DFT results

## Ca5ZnGa4 (P4/mmm)
r²SCAN results
G-modulus: 27.2 GPa
Young modulus: 66.8 GPa
Poisson's coefficient ν: 0.23
mass per unit volume: 3.72 g/cm3
hydrostatic bulk modulus: 41.0 GPa
universal anisotropy index (5G_V/G_R + K_V/K_R − 6): 1.9

## Cu2NiSiO5 (C2/m)
r2SCAN+U results
total magnetic moment per atom: 0.00 Bohr magnetons per atom

## V2W2Mo3 (C2/m)
r²SCAN results
minimum V–W interatomic distance: 2.65 Å
minimum V–Mo interatomic distance: 2.66 Å
nearest-neighbour spacing d(Mo–Mo): 2.70 Å

## CaAu7Zn5 (Imm2)
r²SCAN results
G-modulus: 18.7 GPa
Young modulus: 53.2 GPa
Poisson's coefficient ν: 0.42
mass per unit volume: 13.1 g/cm3
hydrostatic bulk modulus: 111 GPa
universal anisotropy index (5G_V/G_R + K_V/K_R − 6): 3.8

## Ru5GaAl6 (Immm)
r²SCAN results
Ru 4d PDOS at E_F (states/eV/Ru atom): 0.21
Ga 4s PDOS at E_F (states/eV/Ga atom): 0.017
Ga 4p PDOS at E_F (states/eV/Ga atom): 0.17
Al 3p PDOS at E_F (states/eV/Al atom): 0.063

## LiLaPdGe2 (I-4m2)
r²SCAN results
ε_1 at 633 nm: 0.85
Im(ε) at 633 nm: 13

## La3YO (Pm-3m)
r2SCAN+rVV10 results
Im ε_inter at ħω = 0.5 eV: 82
Im ε_inter at ħω = 0.75 eV: 49
Im ε_inter at ħω = 1 eV: 36
Im ε_inter at ħω = 1.25 eV: 29
Im ε_inter at ħω = 1.5 eV: 27
Im ε_inter at ħω = 2 eV: 17

## TlGdTe2 (R-3m)
r2SCAN+rVV10 results
main component V_zz of the EFG tensor at Te: 3.63 ×10²¹ V/m²
asymmetry parameter η of the Te EFG tensor: 0.00

## InTaO4 (Cmmm)
r²SCAN results
per-atom electron population of the occupied O(2p) states: 4.9
normalized first moment of the occupied O 2p projected density of states about the VBM: -2.44 eV

## Sr2Pd2Sb (C2/c)
r2SCAN+rVV10 results
stiffness matrix element C11: 99.3 GPa
stiffness matrix element C12: 45.7 GPa
stiffness matrix element C13: 47.5 GPa
stiffness matrix element C22: 94.3 GPa
stiffness matrix element C23: 50.7 GPa
stiffness matrix element C33: 95.9 GPa

## Cu2InIrO6 (C2/c)
r²SCAN results
V/N: 11.7 Å3/atom

## C5H5N2NaO4 (P-1)
r2SCAN+rVV10 results
per-atom electron population of the occupied C(2p) states: 2.5
normalized first moment of the occupied C 2p projected density of states about the VBM: -5.39 eV
per-atom electron population of the occupied O(2p) states: 4.6
normalized first moment of the occupied O 2p projected density of states about the VBM: -4.08 eV
per-atom electron population of the occupied N(2p) states: 2.7
normalized first moment of the occupied N 2p projected density of states about the VBM: -5.32 eV

## C6H4N2S2 (P212121)
r2SCAN+rVV10 results
energy above the convex hull: 266 meV atom⁻¹
cohesive energy: 4.99 eV atom⁻¹
mass per unit volume: 1.67 g/cm3

## SrY2Rh9 (R-3m)
r²SCAN results
reflectance at 450 nm: 60 %
reflectance at 550 nm: 67 %
reflectance at 633 nm: 69 %
reflectance at 650 nm: 68 %

## Na2Ba6Si4O15 (P21/c)
r²SCAN results
stiffness matrix element C11: 151 GPa
stiffness matrix element C12: 59.8 GPa
stiffness matrix element C13: 52.2 GPa
stiffness matrix element C22: 136 GPa
stiffness matrix element C23: 47.0 GPa
stiffness matrix element C33: 141 GPa

## LaZn3Sb3 (P63/mmc)
r2SCAN+rVV10 results
Bader partial charge averaged over La sites: 1.56 e
Bader partial charge averaged over Zn sites: 0.36 e
Bader partial charge averaged over Sb sites: -0.88 e

## Ba2Sn3Sb6 (Pnma)
r2SCAN+rVV10 results
energy above the convex hull: 0.0 meV atom⁻¹
cohesive energy: 3.40 eV atom⁻¹
mass per unit volume: 6.11 g/cm3
formation energy per atom including spin-orbit coupling: -0.525 eV atom⁻¹

## ZrNi4Si2 (P42/mnm)
r²SCAN results
width of the photon-energy range with hyperbolic dispersion: 0.00 eV
mean imaginary part of the interband dielectric function from 800 to 2500 nm: 46

## MgGaCrO4 (P4122)
r2SCAN+U results
per-atom electron population of the occupied Ga(4s) states: 0.5
normalized first moment of the occupied Ga 4s projected density of states about the VBM: -6.02 eV
per-atom electron population of the occupied Ga(4p) states: 0.7
normalized first moment of the occupied Ga 4p projected density of states about the VBM: -4.29 eV
per-atom electron population of the occupied Cr(3d) states: 4.1
normalized first moment of the occupied Cr 3d projected density of states about the VBM: -1.74 eV

## Sc3ZnN (Cmmm)
r²SCAN results
per-atom electron population of the occupied Sc(3d) states: 1.8
band center ε_3d − E_F of occupied Sc states: -1.70 eV
per-atom electron population of the occupied Zn(3d) states: 9.9
band center ε_3d − E_F of occupied Zn states: -6.66 eV
per-atom electron population of the occupied N(2p) states: 4.3
band center ε_2p − E_F of occupied N states: -4.27 eV

## Ag2HfCl6 (P-31m)
HSE results
computed band gap E_g: 4.02 eV

## C10H10N4O4S2 (P21/c)
r2SCAN+rVV10 shifted to the HSE06 gap results
direct absorption onset at α = 1 μm⁻¹: 3.48 eV
computed optical absorption onset relative to E_g: 0.12 eV
direct absorption onset at α = 10 μm⁻¹: 3.64 eV
direct-transition absorption coefficient α(589 nm): 0.00 per μm
ideal solar cell efficiency for a 0.5 μm thick absorber with direct absorption only: 1.3 %

## Sr2InSn6 (Immm)
r²SCAN results
main component V_zz of the EFG tensor at Sr: 0.84 ×10²¹ V/m²
asymmetry parameter η of the Sr EFG tensor: 0.46
magnitude of the Sr quadrupole coupling constant: 6.19 MHz
position of the highest-frequency peak in the strontium NQR spectrum: 1.01 MHz
main component V_zz of the EFG tensor at In: 22.0 ×10²¹ V/m²
asymmetry parameter η of the In EFG tensor: 0.27

## GdFeB4 (Pbam)
r²SCAN results
Bader partial charge averaged over Gd sites: 1.64 e
Bader partial charge averaged over Fe sites: 0.49 e
Bader partial charge averaged over B sites: -0.53 e

## TlAuSe (Imma)
HSE results
computed fundamental gap including spin–orbit effects: 0.00 eV

## Ba3GeP4 (Pnma)
r2SCAN+rVV10 shifted to the HSE06 gap results
zero-frequency electronic refractive index: 3.42
ε_inf: 11.7
index of refraction n for 589 nm light: 3.39
Δn (long-wavelength limit): 0.714
birefringence at a wavelength of 589 nm: 1.077
direct absorption onset at α = 1 μm⁻¹: 1.27 eV

## LaMg2GeN (Cmcm)
r²SCAN results
C_abs/V of a small sphere in water (400–700 nm): 11 μm²/μm³
C_abs/V of a small sphere in water (700–1350 nm): 2.0 μm²/μm³

## SrPd8P2 (C2/m)
r²SCAN results
density of states at the Fermi energy: 0.37 per eV per atom

## CaAg2F4 (Cmmm)
r²SCAN results
G-modulus: 11.1 GPa
Young modulus: 30.5 GPa
Poisson's coefficient ν: 0.37
mass per unit volume: 4.60 g/cm3
hydrostatic bulk modulus: 34.1 GPa
universal anisotropy index (5G_V/G_R + K_V/K_R − 6): 1.6

## CsKZrSe3 (C2/c)
r2SCAN+rVV10 results
m_e* (7° from [10−1]): 1.1 m_0
m_e* (3° from [101]): 3.0 m_0
electron effective mass along the b axis: 3.6 m_0

## ZrAgInSn (Pmmm)
r²SCAN results
L* value: 79
a* value: 0.00
colour coordinate b*: 1
C*_ab: 1

## Sc3SbTe3 (I4132)
r2SCAN+rVV10 results
density of states at the Fermi energy: 0.059 per eV per atom